DFT results

Calculations on RuFe₃C₄ (R3) (biaxial ε∥ = -0.75%, (112̄0) plane) with DFT (LDA) (remark: doubtful: the gap is so narrow that the bands may be inverted) yield a hole mass (harmonic mean over directions) of 1.835 m_e.